## RbCs2Bi (Fm-3m)
DFT-LDA results
E_f: -0.40 eV/atom

## Ga2Al2BN5 (R3m, #160)
HSE results
E_f: -0.84 eV/atom

## ZnMg3S3Se (R3m)
PET-OMat-S (machine-learned potential) results
E_f: -1.21 eV/atom

## Ti5Pt (Cmmm, #65)
HSE results
E_f: -0.36 eV/atom

## RbLi2F3 (I4/mmm, #139)
GGA-PBEsol results
E_f: -2.84 eV/atom

## In4AlP5 (R3m)
optB88-vdW results
remark: doubtful: it includes the strain energy of another functional's geometry
E_f: -0.31 eV/atom

## Nb2Cr3Mo (R-3m, #166)
GGA-PBEsol results
E_f: 0.03 eV/atom

## half-Heusler ScPdSb
HSE results
E_f: -1.28 eV/atom